Calculated properties

| compound | symmetry | system | method | result |
|---|---|---|---|---|
| In9Cu4Ca11 | Cmmm, No. 65 | - | DFT (r2SCAN) | heat of formation -0.43 eV per atom |
| SrSbO2Cl | Cmcm, No. 63 | - | r2SCAN+rVV10 | bulk modulus B_0 59 GPa |
| Sr2TaNb4O9 | P4/mmm | - | r2SCAN+rVV10 | lowest of the three principal plasma energies 0.95 eV; intermediate principal plasma energy normalized to the largest 1; planar-surface α_s 62 %; visible light transmittance of a film 10 nm thick 48 %; plasmonic FOM (−Re ε/Im ε) at 633 nm 0.00; R at 633 nm 31 % |
| pyrite-type NiSe2 | Pa-3 | gap: own, wavelength: 365, period: 100, width: 30, height: 150 | r2SCAN, with independent particles | film RI at 365 nm 2.77; extinction coefficient κ of the film at a wavelength of 365 nm 1.95 |
| ZnTi3O | Pm-3m, No. 221 | - | DFT-PBEsol | shear modulus of elasticity 25 GPa; Young modulus 72 GPa |
| LiNbO3-type ScFeO3 | - | - | r2SCAN+U, with HSE06's ε∞ | max. k_t² 3.7 %; maximum longitudinal piezoelectric voltage coefficient 28.1 mV m/N; maximum energy harvesting figure of merit e31,f²/ε 0.3 GPa; max. thickness-shear k² 1.4 % |
| GaRhTa | P-62m, No. 189 | - | Ziman's formula (on r2SCAN's electron-phonon coupling, with PBEsol's spin-orbit correction) | phonon-limited TCR at 300 K 0.358 % per K |
| MoInO4 | Cmmm, No. 65 | - | Boltzmann equation in r2SCAN+U | coherence fraction κ_C/κ_L at 300 K (r2SCAN+U, BTE) 2.46 %; mean phonon Γ/ω at 300 K (r2SCAN+U BTE) 2.34 % |
| Ac4As3S | Cmmm | - | DFT (r2SCAN) | heat of formation -1.95 eV per atom |
| Ni3Te4 | C2/m, No. 12 | - | DFT (r2SCAN) | Fermi velocity (RMS average) 4.92 10⁵ m/s; plasma frequency along the a axis 3.77 eV; plasma frequency for light polarized along b 4.03 eV; plasma frequency ω_p along c 4.24 eV |
| Hf2Pd2Au | I4/mmm | - | DFT (r2SCAN) | heat of formation -0.72 eV per atom |
| Hf3P | P42/n, No. 86 | (211) surface plane | DFT (r2SCAN) | E_vac − E_F 3.93 eV |
| AgCd2InS4 | Cm | (001) surface | DFT (r2SCAN) | surface energy per unit area 0.41 J/m² |
| Sn2CdBeP4 | I-4, No. 82 | - | r2SCANh | average volume per atom 22.4 Å^3/atom |
| Sn5Pd3Na2 | Cmc21, No. 36 | - | DFT (r2SCAN) | crystal density 7.33 g cm⁻³; energy relative to the most stable decomposition products 40 meV atom⁻¹; cohesive energy per atom 3.47 eV per atom; DOS at the Fermi level 0.39 per eV per atom |
| CsPt2Bi2 | I4/mmm | - | r2SCAN+rVV10 | crystal density 10.31 g cm⁻³; energy relative to the most stable decomposition products 89 meV atom⁻¹; cohesive energy per atom 3.90 eV per atom; DOS at the Fermi level 0.49 per eV per atom |